Calculated properties

r²SCAN gives the (010) surface of As24 Ir1 N8 Sn15 Zn16 (space group P1, triclinic) a surface energy of 0.71 J/m².

r²SCAN gives the (001) surface of α-tungsten(VI) oxide (space group P4/nmm, tetragonal) a surface energy of 0.38 J/m².